formula & symmetry & system & theory & result \\
\hline
Hf3Ge2 & P4/mbm & Zr substituting for Hf (4-fold site), 16.7% Zr & MS2 & average DOS within approximately ±0.4 eV of the Fermi level 0.638 states/eV per atom \\
Co2CrSi(110) & #225 & 6.0 Å slab & BLYP & net spin moment 0.6 μB per atom \\